Calculated properties

trigonal NiPdSi (space group No. 157) by optB88-vdW → N(E) within ~0.4 eV of EF 0.235 states/eV per atom
tetragonal CaMgNi4O8 (space group No. 82) by mBJ (remark: doubtful) → CBM effective mass 5.44 mₑ
rhombohedral AsFMo (space group No. 160) by PBE+D3(BJ) → CBM effective mass 0.84 mₑ
rhombohedral GaSbSe2Te (space group No. 160), two-dimensional crystal, 1 layer by PBEsol+D3 (remark: doubtful: it includes the strain energy of another functional's geometry) → cleaving energy 0.50 J/m2